Calculated properties

ωB97X-D3(BJ) gives gaseous CoHF2 (name: difluorohydridocobalt) a d(Co–H) of 1.448 angstrom, a distance between the central Co atom and a coordinating F atom of 1.715 angstrom, a F–Co–F angle of 170 °, a F-Co-H bond angle (min.) of 92 ° and a largest fluorine–cobalt–hydrogen bond angle of 98 °.
ωB97X-D3(BJ) predicts that gaseous CoH⁻ (quartet, anion of: cobalt monohydride) (remark: a ground state's spin is unsure) has a d(Co–H) of 1.641 angstrom.